First-principles data

KLi2Bi intermetallic (space group No. 225) / r2SCAN+rVV10 / mean atomic volume 24.3 Å³/atom
hexagonal terbium trihydroxide (space group No. 176) / HSE06 (remark: 4f levels left out) / calculated smallest valence-to-conduction band separation at the same k-point 5.58 eV
KAg intermetallic (space group No. 221) / PBE / calculated Eg 0.00 eV
BaCa3O4 (space group Pm-3m) / r²SCAN / crystallographic density Dx 4.15 g/cm³ / atomisation energy per atom 5.37 eV per atom
Rb2LiFeF6 (space group Fm-3m) / r2SCAN+U / crystallographic density Dx 4.19 g/cm³
Hf2Zr2Zn3 intermetallic (space group No. 191) / r²SCAN / heat of formation -0.23 eV per atom
strontium beryllium oxide (SrBe3O4) (space group No. 190) / diffusion Monte Carlo on cohesion (with LDA's fixed nodes, against r2SCAN) / DMC correction to the cohesive energy -0.18 eV per atom
sodium lanthanum cobalt oxide (NaLaCo2O6) (space group No. 4) / r²SCAN / magnetic moment per atom 0.57 μ_B/atom
ScCo2Zn (space group Fm-3m) / r²SCAN / heat of formation -0.08 eV per atom
calcium iron molybdenum oxide (CaFeMo2O8) (space group No. 13) / r2SCAN+U / crystallographic density Dx 4.87 g/cm³
Ba2RuZn3As4 (space group C2/m) / r²SCAN / magnetic moment per atom 0.00 μ_B/atom
MnWO4 (space group P2/c) / r²SCAN / crystallographic density Dx 7.33 g/cm³ / decomposition energy (negative if stable) -90 meV per atom / atomisation energy per atom 6.06 eV per atom [lab value: density 7.135 g/cm³ (monoclinic)]